Calculated properties

We ran OFR2 on a neutral Nb-on-Al antisite in YNb2Al4 (space group I4/mmm) (28-atom cell, from the pure elements) (remark: doubtful: it includes the strain energy of another functional's geometry) and found that its defect formation energy is 1.45 eV.

When neutral Ga on the Mg site (Ga_Mg) in Ga2Au4Mg2Sr3 (space group P-3m1, No. 164) (33-atom supercell, referenced to the pure elements) is calculated with r2SCAN+D3(BJ)+SOC (remark: doubtful: it includes the strain energy of another functional's geometry), the defect formation energy is 0.19 eV.

When a neutral H interstitial defect (H_i) in Sn2Ge5C (space group Pm, No. 6) (32-atom supercell, referenced to the pure elements) is calculated with SG4 (remark: doubtful: it includes the strain energy of another functional's geometry), the defect formation energy is -0.41 eV.

When a neutral Pt vacancy (4-fold site) in La2Pt3AgGe4 (space group P-4m2) (30-atom cell, from the pure elements) is calculated with MACE-MPA-0 (machine-learned potential), the defect formation energy is 1.87 eV.

We ran HSE on a neutral Cu interstitial defect (Cu_i) in ZnMg2N2 (space group C2/m, No. 12) (40-atom supercell, referenced to the pure elements) (remark: doubtful: it includes the strain energy of another functional's geometry) and found that its defect formation energy is 2.22 eV.

We ran r2SCAN+SOC on a neutral Ba vacancy (V_Ba) in Ga2Ni2Ba (space group Cmcm, No. 63) (30-atom supercell, referenced to the pure elements) (remark: doubtful: it includes the strain energy of another functional's geometry) and found that its defect formation energy is 3.32 eV.

When the neutral Ba self-interstitial (Ba_i) in Nb2BaO6 (space group C2/m, No. 12) (27-atom supercell, referenced to the pure elements) is calculated with MACE-MPA-0 (machine-learned potential) (remark: doubtful), the defect formation energy is 0.35 eV.

When a neutral Sb-on-Pd antisite (site 2 of 3) in Pd5Cu2Sb (space group Fmmm) (32-atom cell, from the pure elements) is calculated with SevenNet-l3i5 (machine-learned potential), the defect formation energy is 0.67 eV.

When a neutral H interstitial defect (H_i) in Ir4TiLa2Ge3 (space group P-4m2, No. 115) (30-atom supercell, referenced to the pure elements) is calculated with SCAN+rVV10 (remark: doubtful: it includes the strain energy of another functional's geometry), the defect formation energy is -0.24 eV.

We ran PBEsol+D3(BJ) on a neutral Se vacancy (site 2 of 2) in Sn5S6Se4 (space group P-3m1) (45-atom cell, from the pure elements) (remark: doubtful: it includes the strain energy of another functional's geometry) and found that its defect formation energy is 1.51 eV.

When a neutral Hf vacancy (V_Hf) (site 1 of 2) in Mo3TiHf2N6 (space group P1, No. 1) (36-atom supercell, referenced to the pure elements) is calculated with HSE (remark: doubtful: it includes the strain energy of another functional's geometry), the defect formation energy is 4.47 eV.

When neutral Ca on the Sr site (Ca_Sr) in Ga2CaSr2Ge2 (space group Immm, No. 71) (35-atom supercell, referenced to the pure elements) is calculated with r2SCAN+D3(BJ)-ATM, the defect formation energy is -0.03 eV.

We ran r²SCAN on a neutral N vacancy (V_N) (site 8 of 8) in ZnN6 (space group C2, No. 5) (in the zinc-rich limit, using a cell of 42 atoms) and found that its defect formation energy is 0.60 eV.

We ran r²SCAN on a neutral O interstitial defect (O_i) in Al3In2P2Sb3 (space group Cm, No. 8) (30-atom supercell, referenced to the pure elements) and found that its defect formation energy is -3.23 eV.

When a neutral Ir vacancy (Vac_Ir) in IrV2Ti (space group F-43m, No. 216) (32-atom supercell, referenced to the pure elements) is calculated with r²SCAN (remark: doubtful: the cells may be in different spin or electronic states, so their differences needn't come from the stated change), the defect formation energy is 3.90 eV.

We ran HSE on a neutral C vacancy (V_C) in RhTa2C (space group R-3m, No. 166) (28-atom supercell, referenced to the pure elements) (remark: doubtful: it includes the strain energy of another functional's geometry) and found that its defect formation energy is 2.72 eV.

We ran MACE-MPA-0+D3(BJ) (machine-learned potential) on a neutral H interstitial defect (H_i) in CaLiN (space group P42/mmc, No. 131) (24-atom supercell, referenced to the pure elements) and found that its defect formation energy is -0.43 eV.

When a neutral W vacancy (site 2 of 4) in TiVW4N6 (space group Pm) (24-atom cell, from the pure elements) is calculated with r2SCAN+SOC (remark: doubtful: it includes the strain energy of another functional's geometry), the defect formation energy is -1.56 eV.

We ran rMS-RPBEl on a neutral Rh-on-Al antisite in Ca2RhAl3 (space group R-3m) (24-atom cell, from the pure elements) (remark: doubtful: it includes the strain energy of another functional's geometry) and found that its defect formation energy is -0.63 eV.

When neutral Pd on the As site (Pd_As) (4-fold site) in Pd4Sr2PAs3 (space group P-4m2, No. 115) (40-atom supercell, referenced to the pure elements) is calculated with GGA-PBEsol, the defect formation energy is 1.27 eV.

We ran HSE on neutral Mg on the Pb site (Mg_Pb) (next to 2 S and 4 Se) in PbMgSSe (space group P2/m, No. 10) (32-atom supercell, referenced to the pure elements) (remark: doubtful: it includes the strain energy of another functional's geometry) and found that its defect formation energy is -1.63 eV.

We ran GGA-PBEsol on a neutral I vacancy in a sheet of CoTeI (36-atom cell, from the pure elements) and found that its defect formation energy is 1.75 eV.

When a neutral Se vacancy (V_Se) (site 3 of 5) in Cd8Se5Te3 (space group P3m1, No. 156) (48-atom supercell, referenced to the pure elements) is calculated with r²SCAN, the defect formation energy is 3.12 eV.

We ran r²SCAN on a neutral B interstitial defect (B_i) in Cr3Mo5N8 (space group Pmm2, No. 25) (32-atom supercell, referenced to the pure elements) (remark: doubtful: the cells may be in different spin or electronic states, so their differences needn't come from the stated change) and found that its defect formation energy is 2.55 eV.